Calculated properties

Q: What does r2SCAN+rVV10 give for the reaction Mo(CO)6 → Mo(CO)5* + CO at a full inhibitor layer of bis(dimethylamino)dimethylsilane (bound by SiMe2(NMe2)2 + H* → SiC4H12N* + C2H7N; 2.1 per nm²) on amorphous SiO$_2$ with 4.1 OH per 100 Å² of surface (1.45 nm² cell) (remark: one patch of a glass that a learned potential made; the slab has a lower form)?
A: The q$_B$(reacting O, TS) from Bader charge analysis is -1.46 e, the q$_B$(reacting Mo, TS) from Bader charge analysis is 1.43 e and the q$_B$(reacting C, TS) from Bader charge analysis is 1.14 e.

Q: What does r2SCAN+rVV10 give for the reaction [C2F3O2]* + Mo(CO)6 → [C2F3O2]Mo(CO)5* + CO at a full inhibitor layer of CF3COOH (bound by CF3COOH + OH* → C2O2F3* + H2O; 3.6 per nm²), less one molecule per cell, on amorphous Al$_2$O$_3$ with 7.2 OH per 100 Å² of surface (1.11 nm² cell) (remark: one patch of a glass that a learned potential made; the slab has a lower form)?
A: The q$_B$(reacting O, TS) from Bader charge analysis is -1.23 e, the q$_B$(reacting Mo, TS) from Bader charge analysis is 1.41 e and the q$_B$(reacting C, TS) from Bader charge analysis is 1.18 e.